alpha-Al₂O₃ in R-3c, rhombohedral, H-on-O substitution, charge state -2, 1 unpaired electron, off-center H, resembling a vacancy-interstitial pair
functional: r²SCAN
distance from H to O (the 2nd nearest O among the neighbors of H and of its starting site): 2.18 Å
stretching force constant between H and O (the 2nd nearest O among the neighbors of H and of its starting site): 3.3 eV/Å²
distance from H to O (the 3rd nearest O among the neighbors of H and of its starting site): 2.32 Å
stretching force constant between H and O (the 3rd nearest O among the neighbors of H and of its starting site): 1.9 eV/Å²
distance from H to Al (the 3rd nearest Al among the neighbors of H and of its starting site): 2.49 Å
stretching force constant between H and Al (the 3rd nearest Al among the neighbors of H and of its starting site): 0.1 eV/Å²